Co3NiSiPb in P3m1, -1.5% uniaxial strain along [0001], other dimensions held by r2SCAN+rVV10 -> magnetic moment 0.6 μB/atom